Calculations on Cs2CaCd2Se4 (space group C2/m) (-2% biaxial strain in the (010) plane) with r2SCAN meta-GGA yield a frequency of the lowest Γ-point optical mode (negative values denote imaginary frequencies) of 45.25 cm-1, a one-third of the trace of the high-frequency dielectric tensor of 4.782 and a long-wavelength refractive index n_∞ averaged over polarisation directions of 2.187. Calculations on Sc₂ZnGeO₆ (space group R3̄) with r2SCAN meta-GGA yield a frequency of the lowest Γ-point optical mode (negative values denote imaginary frequencies) of 130.4 cm-1, an average κ_L at 300 K of 6.961 W/m·K, a 300 K lattice thermal conductivity (LTC) transverse to the c axis of 6.988 W/m·K, a κ_L along the c axis at 300 K of 6.908 W/m·K and an isotopically pure lattice thermal conductivity κ_pure at 300 K, averaged over x, y and z of 7.017 W/m·K.